1. V3Rh2Pt (space group P4/mmm), (110) surface, 7.6 Å film: HSE06 density of states within about 0.2 eV of the Fermi level 0.731 states/eV per atom
2. IrNi5Zn4 (space group P4/mmm): TM density of states within about 0.2 eV of the Fermi level 0.625 states/eV per atom
3. Sr<sub>2</sub>Ga<sub>2</sub>Al (space group C2/m): HSE06 density of states within about 0.2 eV of the Fermi level 0.412 states/eV per atom
4. CdSb2 (space group P-3m1), (0001) surface, 21.9 Å film: vdW-DF3-opt1 density of states within about 0.2 eV of the Fermi level 0.600 states/eV per atom
5. Pd8Au (space group I4/mmm): SG4 density of states within about 0.2 eV of the Fermi level 2.052 states/eV per atom
6. Mg<sub>2</sub>NiAg(110) slab (space group P4/mmm), 6.5 Å film: mBEEF (remark: doubtful) density of states within about 0.2 eV of the Fermi level 0.462 states/eV per atom
7. MgSc<sub>4</sub>Al<sub>5</sub>(110) slab (space group P4/mmm), 8.9 Å film: MVS density of states within about 0.2 eV of the Fermi level 0.575 states/eV per atom
8. ZrMoSi(010) slab (space group Pnma), 5.2 Å film: mBEEF density of states within about 0.2 eV of the Fermi level 0.924 states/eV per atom
9. ZrTiNbN<sub>3</sub>(010) slab (space group C2/c), 4.7 Å film: PBEsol density of states within about 0.2 eV of the Fermi level 0.613 states/eV per atom
10. MgAg<sub>3</sub>ZnGa(100) slab (space group P2<sub>1</sub>/m), 14.8 Å film: r2SCAN+SOC (remark: doubtful) density of states within about 0.2 eV of the Fermi level 0.351 states/eV per atom
11. Pd2Au3CuSn6 (space group P-3m1), (10-10) surface, 7.2 Å film: PBEsol density of states within about 0.2 eV of the Fermi level 0.515 states/eV per atom
12. YIr<sub>2</sub>P<sub>2</sub>, thin (100)-oriented layer, about 8 Å thick (on the ordered crystal's own axes), with Rh for the outermost Ir: r2SCAN density of states within about 0.2 eV of the Fermi level 0.371 states/eV per atom
13. SrNiGeN(100) slab (space group P4/nmm), 5.6 Å film: PBEsol (remark: doubtful) density of states within about 0.2 eV of the Fermi level 0.473 states/eV per atom
14. Fr<sub>2</sub>WOCl<sub>5</sub>(100) slab (space group I4mm), 7.1 Å film: r2SCAN+rVV10 density of states within about 0.2 eV of the Fermi level 0.537 states/eV per atom
15. NbVMo<sub>2</sub> (space group Fm-3m): r2SCAN+SOC density of states within about 0.2 eV of the Fermi level 0.651 states/eV per atom, mean Fermi velocity 6.798 10⁵ m/s
16. Ag<sub>3</sub>ZnIn<sub>8</sub>, thin (111)-oriented layer, about 11 Å thick, with Al for the outermost In: r2SCAN (remark: doubtful) density of states within about 0.2 eV of the Fermi level 0.336 states/eV per atom
17. TaNb<sub>5</sub>W<sub>2</sub>(100) slab (space group I4/mmm), 4.6 Å film: r2SCAN density of states within about 0.2 eV of the Fermi level 1.376 states/eV per atom
18. Zr<sub>4</sub>C<sub>3</sub>P(11-20) slab (space group R-3m), 6.7 Å film: r2SCAN density of states within about 0.2 eV of the Fermi level 0.385 states/eV per atom
19. TiNb<sub>7</sub>(100) slab (space group I4/mmm), 9.2 Å film: r2SCAN density of states within about 0.2 eV of the Fermi level 1.421 states/eV per atom
20. Mg<sub>5</sub>Y, thin (101)-oriented layer, about 13 Å thick ({301} on the underlying tetragonal axes), with Cd for the outermost Mg: r2SCAN density of states within about 0.2 eV of the Fermi level 0.662 states/eV per atom
21. Hf<sub>4</sub>CuP(101) slab (space group P4/mcc), 8.1 Å film: PBEsol density of states within about 0.2 eV of the Fermi level 0.948 states/eV per atom
22. RhSn<sub>4</sub>(001) slab (space group I4<sub>1</sub>/acd), 5.8 Å film: vdW-DF3-opt2 density of states within about 0.2 eV of the Fermi level 0.548 states/eV per atom
23. ZrCoZn(10-10) slab (space group P-62m), 17.6 Å film: HSE06 density of states within about 0.2 eV of the Fermi level 0.516 states/eV per atom
24. Nb<sub>2</sub>VAu<sub>2</sub>(001) slab (space group I4/mmm), 22.8 Å film: BLYP density of states within about 0.2 eV of the Fermi level 0.883 states/eV per atom
25. AuCuIn(110) slab (space group I4mm), 9.6 Å film: MS-B86bl (remark: doubtful) density of states within about 0.2 eV of the Fermi level 0.309 states/eV per atom
26. ScHfP<sub>2</sub>(10-10) slab (space group R-3m), 10.6 Å film: HSE06 density of states within about 0.2 eV of the Fermi level 0.364 states/eV per atom
27. Nb3MoRu2 (space group P4/mmm), (110) surface, 9.0 Å film: PBEsol (remark: doubtful) density of states within about 0.2 eV of the Fermi level 0.850 states/eV per atom
28. HfAgZn (space group P-6m2): PBEsol density of states within about 0.2 eV of the Fermi level 0.552 states/eV per atom, mean Fermi velocity 5.088 10⁵ m/s
29. CoPt3Ni2 (space group C2/m), (010) surface, 8.0 Å film: r2SCAN density of states within about 0.2 eV of the Fermi level 0.805 states/eV per atom, spin polarisation near the Fermi level -69.45 %, largest spin moment on one atom 2.205 μB
30. SrIn<sub>5</sub> (space group P6/mmm): HISS density of states within about 0.2 eV of the Fermi level 0.424 states/eV per atom
31. Ni<sub>2</sub>AlP(001) slab (space group P2<sub>1</sub>/c), 7.8 Å film: LDA density of states within about 0.2 eV of the Fermi level 0.598 states/eV per atom
32. Ag<sub>4</sub>Cu, thin (001)-oriented layer, about 11 Å thick ({103} on the underlying tetragonal axes): HSE06 density of states within about 0.2 eV of the Fermi level 0.228 states/eV per atom